First-principles data

formula & symmetry & case & theory & remark & result \\
\hline
MgCd$_2$O$_3$ & Cc, monoclinic & (0 1 0)-oriented surface, 10.4 Å thick film & DFT (PBEsol) & - & electron affinity 4.64 eV \\
YSc$_4$N$_5$ & I4/m, tetragonal & (1 0 0)-oriented surface, 10.8 Å thick film & r2SCAN meta-GGA & - & mean distance to the nearest neighbour 2.161 Å; distance between the film's outermost nuclei 9.897 Å; shortest distance between two atoms 2.002 Å \\
Sr2Au6Ge3 & P31m & neutral Sr vacancy, 33-atom cell & DFT (PBEsol) & - & density of states within about 0.4 eV of the Fermi level 0.385 states/eV per atom \\
La2AuGe & P4/mmm & neutral La-on-Au antisite, 32-atom cell & HSE06 hybrid DFT & - & density of states within about 0.4 eV of the Fermi level 0.655 states/eV per atom \\
FeCo2Pt3Ni2 & P4mm & (110) surface, 3.8 Å film & r2SCAN meta-GGA & - & mean distance to the nearest neighbour 2.463 Å; distance between the film's outermost nuclei 2.405 Å; shortest distance between two atoms 2.369 Å \\
Ti$_2$Ag & I4/mmm, tetragonal & Cd$_{\mathrm{Ti}}$, site fraction 1/18 & r2SCAN meta-GGA & - & substitution energy 0.47 eV \\
TaCoNiSi$_3$ & R3m, rhombohedral & - & HSE06 hybrid DFT & doubtful: it includes the strain energy of another functional's geometry & energy of formation -0.38 eV per atom \\
Zr3N2S & P63/mmc & - & HSE03 & - & density of states within about 0.4 eV of the Fermi level 0.255 states/eV per atom \\
Mo$_3$WSi$_4$Ge$_4$ & Immm, orthorhombic & - & r2SCAN meta-GGA & - & density 8.505 g/cm³; mean distance to the nearest neighbour 2.619 Å; lattice constant a 4.623 Å; lattice constant b 8.004 Å; lattice constant c 9.229 Å; mean distance from Mo to its 10 nearest neighbours 2.662 Å \\
YCuAl2 & C2/m & neutral Cu vacancy (site 2 of 2), 36-atom cell & SOGGA & - & density of states within about 0.4 eV of the Fermi level 0.560 states/eV per atom \\
Na3HS2O8 & P21/c & - & HSE06 hybrid DFT & - & theoretical widest gap near the Fermi level 7.067 eV; theoretical gap between filled and empty levels 7.067 eV \\
LiSr$_2$RuO$_6$ & P2$_1$/c, monoclinic & Na$_{\mathrm{Sr}}$, site fraction 1/8 & PBEsol+DMFT & - & largest lasting moment of a d shell in the paramagnet 0.354 μB; largest instantaneous moment of a d shell 1.725 μB \\
Sc2RuZn4 & P4/nmm & - & TM & doubtful: it includes the strain energy of another functional's geometry & energy of formation -0.38 eV per atom \\
keithconnite (Pd$_{20}$Te$_7$) & - & Pt$_{\mathrm{Pd}}$ (site 3 of 4), site fraction 1/20 & HSE06 hybrid DFT & - & density of states within about 0.4 eV of the Fermi level 0.328 states/eV per atom \\
CaYIr$_2$Ga & C2, monoclinic & neutral Ca$_{\mathrm{Y}}$, 35-atom supercell, referenced to the pure elements & PET-OMat-S (machine-learned potential) & - & defect formation energy 0.69 eV \\
Y$_2$RuPt$_3$Ga$_4$ & P$\bar{4}$m2, tetragonal & neutral Ru$_{\mathrm{Pt}}$ (5-fold site), supercell of 40 atoms & r2SCAN meta-GGA & - & density of states within about 0.4 eV of the Fermi level 0.477 states/eV per atom \\
Sr$_2$CaPbSe$_4$ & P2/m, monoclinic & - & DD-RSH-CAM & - & theoretical widest gap near the Fermi level 3.151 eV; theoretical gap between filled and empty levels 3.151 eV \\
CsRb4CuSb2 & R-3m & - & r2SCAN meta-GGA & - & energy of formation -0.48 eV per atom \\
Cd3Zn3S5Se & P1 & Al substituting for Zn (site 1 of 3), 1 in 6 & r2SCAN meta-GGA & - & lattice constant a 4.020 Å; lattice constant b 6.689 Å; lattice constant c 10.62 Å; mean distance from the doped site to its 4 nearest neighbours 2.357 Å; change in volume per atom 1.771 % \\
MgCd$_4$Hg$_3$S$_8$ & P3m1, trigonal & Zn$_{\mathrm{Hg}}$ (site 3 of 3), site fraction 1/9 & HSE06 hybrid DFT & - & theoretical widest gap near the Fermi level 1.456 eV; theoretical gap between filled and empty levels 1.456 eV \\
CaPd$_2$Sn & Pna2$_1$, orthorhombic & (1 0 0)-oriented surface, 7.5 Å thick film & r2SCAN meta-GGA & - & density of states within about 0.2 eV of the Fermi level 0.527 states/eV per atom \\
Ta$_4$MoVC$_6$ & C2/m, monoclinic & - & DFT (PBEsol) & - & energy of formation -0.51 eV per atom \\
Sc$_2$TiZn$_6$ & P6/mmm, hexagonal & - & HSE06 hybrid DFT & - & theoretical band gap 0.00 eV \\
SrCo2Ga2 & P4/nmm & (100) surface, 6.2 Å film & DFT (PBEsol) & - & density of states within about 0.2 eV of the Fermi level 1.001 states/eV per atom; spin polarisation near the Fermi level -25.07 %; largest spin moment on one atom 1.158 μB \\